DFT results

crystal	case	theory	remark	valence band maximum below the vacuum level [eV]
PtSe$_2$	nanosheet	r²SCAN	-	5.95
SnSSe	sheet	GGA-PBE	-	5.92
AlGaP$_2$S$_6$	nanosheet	GGA-PBEsol	-	5.15
GaSe	nanosheet, uniaxial ΔL/L$_0$ = -3% along the in-plane direction orthogonal to a shortest lattice vector	HSE06@PBE	-	6.33
Ga$_2$SeS	nanosheet	PBE+SOC	-	5.98
HfZr$_2$S$_6$	nanosheet, uniaxial ΔL/L$_0$ = +1.5% along the in-plane direction orthogonal to a shortest lattice vector	GGA-PBE	-	6.32
In$_2$TaNbP$_4$I$_4$	nanosheet, cell parameters taken from In$_2$TaNbP$_4$Br$_4$	GGA-PBE	doubtful	5.25
CdI2	sheet, +1% biaxial strain in its plane	GGA-PBEsol	-	6.36
Ge$_2$PBr	nanosheet, strained +1.2% along both in-plane axes	HSE06	-	5.84
CuF$_2$	nanosheet	LDA	-	7.78
Bi$_4$Te$_3$Se$_3$	nanosheet	PBE0@PBE	-	6.30
CdPbO$_2$	nanosheet, strained -1% along both in-plane axes	GGA-PBEsol	doubtful	4.00
CdF2	sheet	GGA-PBE	-	8.77
Sn2SSe3	sheet	GGA-PBEsol	doubtful: the cells may differ in a second way, such as a distortion that only some of them made, so their differences needn't come from the stated change	6.12
Hf$_2$S$_3$Se	nanosheet, +3% in-plane uniaxial strain perpendicular to the shortest lattice vector, other dimensions fixed	HSE06@PBE	-	6.55
PbCl$_2$	nanosheet	GGA-PBE	-	7.34
In6Se5S	sheet	GGA-PBEsol	doubtful	6.07
As$_2$Te$_3$	nanosheet	r2SCAN+D3(BJ)	-	4.81
WMoS$_4$	nanosheet	LDA	-	6.09
Al$_4$TeSe$_2$S	nanosheet	LDA	doubtful	5.75
Mo$_2$SSe$_3$	nanosheet	HSE06@PBE	doubtful	5.37
SnSe	nanosheet, strained +2% along both in-plane axes	HSE06@PBE	-	4.63
PbSe	nanosheet, strained +1.2% along both in-plane axes	GGA-PBEsol	-	4.56
Ge$_2$SSe	nanosheet, strained +1% along both in-plane axes	HSE06@PBE	-	5.31